{"formula": "monoclinic Tb2Cr2C3", "sg": "C2/m, no. 12", "xc": "r²SCAN, from the optical spectrum", "free-carrier plasma energy [eV]": 2.12}
{"formula": "Zr5Sn3Si", "sg": "P63/mcm", "xc": "r²SCAN+rVV10, from the optical spectrum", "free-carrier plasma energy [eV]": 2.85}
{"formula": "orthorhombic Sc3IrO", "sg": "Cmcm, no. 63", "xc": "r²SCAN, from the optical spectrum", "free-carrier plasma energy [eV]": 2.38}
{"formula": "ScZr", "sg": "P-6m2", "xc": "r²SCAN, from the optical spectrum", "free-carrier plasma energy [eV]": 3.35}
{"formula": "monoclinic Cu2TeS2", "sg": "C2/m, no. 12", "xc": "r²SCAN+rVV10, from the optical spectrum", "free-carrier plasma energy [eV]": 3.87}
{"formula": "tetragonal La2InSb4", "sg": "P-4m2, no. 115", "xc": "r²SCAN+rVV10, from the optical spectrum", "free-carrier plasma energy [eV]": 3.87}
{"formula": "tetragonal SmAu2Si2", "sg": "I4/mmm, no. 139", "case": "wavelength: 450, thickness: 10", "xc": "r²SCAN, from the optical spectrum", "free-carrier plasma energy [eV]": 5.15}
{"formula": "monoclinic Pd5B", "sg": "C2/m, no. 12", "xc": "r²SCAN, from the optical spectrum", "free-carrier plasma energy [eV]": 5.32}
{"formula": "trigonal HgNb6Te8", "sg": "P-3, no. 147", "xc": "r²SCAN+rVV10, from the optical spectrum", "free-carrier plasma energy [eV]": 1.68}
{"formula": "monoclinic BaSn2Bi", "sg": "Cm, no. 8", "xc": "r²SCAN+rVV10, from the optical spectrum", "free-carrier plasma energy [eV]": 3.09}
{"formula": "rhombohedral Pt2SnBi3", "sg": "R-3, no. 148", "xc": "r²SCAN+rVV10, from the optical spectrum", "free-carrier plasma energy [eV]": 2.95}
{"formula": "Zr4Co2In5", "sg": "P2/m", "xc": "r²SCAN+rVV10, from the optical spectrum", "free-carrier plasma energy [eV]": 2.60}
{"formula": "orthorhombic ScFeAl", "sg": "Cmcm, no. 63", "xc": "r²SCAN, from the optical spectrum", "free-carrier plasma energy [eV]": 3.22}
{"formula": "Ti5CuGa3", "sg": "P63/mcm", "case": "wavelength: 555, thickness: 200", "xc": "PBEsol, from the optical spectrum", "free-carrier plasma energy [eV]": 2.89}
{"formula": "Heusler Ni2MnGe", "sg": "Fm-3m", "xc": "r²SCAN, from the optical spectrum", "free-carrier plasma energy [eV]": 6.13}
{"formula": "tetragonal Hf2NbTc3", "sg": "P4/mmm, no. 123", "xc": "r²SCAN, from the optical spectrum", "free-carrier plasma energy [eV]": 6.45}